Computed values

Formula & Functional & Remark & Result \\
\hline
monoclinic YTaO4(010) with a rutile-type RuO2(100) overlayer & r²SCAN+rVV10 & this method failed a lab check: work of separation & work of separation 1.23 J/m² \\
Chevrel-phase Mo3Te4(10-11) with a hexagonal MoP(10-10) overlayer & r²SCAN+rVV10 & - & work of separation 0.667 J/m²; shortest distance across 2.51 Å; contact potential 0.328 eV \\
cubic GaN(110) with a rutile-type RuO2(100) overlayer & r²SCAN+rVV10 & this method failed a lab check: work of separation & work of separation 3.82 J/m² \\
cubic Rb2PtCl6(100) with a cubic NaF(100) overlayer, coincidence cell 2 & r²SCAN+rVV10 & - & work of separation 0.157 J/m²; shortest distance across 2.80 Å; interface dipole -0.240 eV \\
monoclinic AlNbO4(001) with a cubic SrO(100) overlayer & r²SCAN+rVV10 & - & work of separation 0.843 J/m²; shortest distance across 1.86 Å; interface dipole -1.70 eV \\
cubic GaN(110) with a trigonal CaMg2N2(0001) overlayer & r²SCAN+rVV10 & - & work of separation 1.87 J/m²; shortest distance across 1.99 Å; interface dipole -2.36 eV \\
orthorhombic perovskite BaTiO3(010) with a cubic La2O3(110) overlayer & r²SCAN+rVV10 & - & work of separation 1.92 J/m²; shortest distance across 1.90 Å; interface dipole -1.64 eV \\
V(110) deposited on rock salt-structured LiF(110) & r²SCAN+rVV10 & this method failed a lab check: a work of adhesion's change between two substrates & work of separation 0.790 J/m²; work of adhesion (at most twice the metal's surface energy) 0.791 J/m²; contact angle 137 degrees \\
P63/mmc Ho(10-10) on P63mc AlN(11-20), fit 4 & r²SCAN+rVV10 & this method failed a lab check: work of separation & work of separation 2.33 J/m² \\
cubic NaCl(110) with a rhombohedral PdCoO2(01-12) overlayer, coincidence cell 3 & r²SCAN+rVV10 & this method failed a lab check: work of separation & work of separation 0.489 J/m² \\
cubic Ge(111) with a cubic YH2(111) overlayer & r²SCAN+rVV10 & this method failed a lab check: work of separation & work of separation 1.72 J/m² \\
B1 LiF(100) with a hexagonal LaSeF(10-10) overlayer & r²SCAN+rVV10 & - & work of separation 0.282 J/m²; shortest distance across 1.92 Å; interface dipole 0.760 eV \\
cubic PbTe(111) with an ilmenite-type CaSnO3(0001) overlayer & r²SCAN+rVV10 & - & work of separation 0.760 J/m²; shortest distance across 2.28 Å; interface dipole -2.58 eV \\
cubic Si(110) with a hexagonal GaN(11-20) overlayer, coincidence cell 3 & r²SCAN+rVV10 & - & work of separation 2.31 J/m²; shortest distance across 1.76 Å; interface dipole -0.659 eV \\
cubic AlP(100) with a cubic LiCl(100) overlayer & r²SCAN+rVV10 & - & work of separation 0.427 J/m²; shortest distance across 2.24 Å; interface dipole -1.36 eV \\
Fm-3m Ar(100) on Cmc21 SrBi2Ta2O9(100) & r²SCAN+rVV10 & - & work of separation 0.163 J/m²; shortest distance across 3.26 Å; interface dipole -0.375 eV \\